1. LaMn<sub>2</sub>Ge<sub>2</sub> (I4/mmm), neutral Ge vacancy, 25-atom cell, chemical potentials of the pure elements: PET-OMat-S (machine-learned potential) ΔE<sub>f</sub> 2.90 eV
2. Janus SnSSe, Sb on the Se site, +0.75% biaxial strain in the (0001) plane, 1/9 doping: r²SCAN+rVV10 (remark: doubtful) net spin magnetisation per cell 0.254 μ_B, largest atomic spin magnetic moment 0.040 μ_B
3. In<sub>3</sub>Al<sub>2</sub>As<sub>5</sub> (Cm), Te on the As site (site 2 of 5), 1 in every 15 substituted: TPSS (remark: doubtful: it includes the strain energy of another functional's geometry) substitutional energy 0.82 eV
4. Ge<sub>5</sub>STe<sub>4</sub> (Cm): HSE06 calculated direct gap E<sub>g</sub>,dir 0.953 eV
5. Bi<sub>3</sub>SbSeSTe<sub>4</sub>, 2D form: GGA-PBEsol calculated largest energy gap near the Fermi level 0.813 eV, calculated HOMO-LUMO gap 0.813 eV
6. CuGaS<sub>2</sub> (Cm), I on the S site (next to 3 Cu and 1 Ga), -1% biaxial strain in the (10-10) plane, 1/16 doping: r²SCAN DOS within ~0.4 eV of E<sub>F</sub> 0.143 states/eV per atom
7. SnSi<sub>2</sub>C<sub>3</sub> (I-4m2): GGA-PBEsol calculated largest energy gap near the Fermi level 1.051 eV, calculated HOMO-LUMO gap 1.051 eV
8. In2AlSb3 (I-4m2), (100) surface, 9.1 Å film: rev-vdW-DF2 ionisation energy 4.78 eV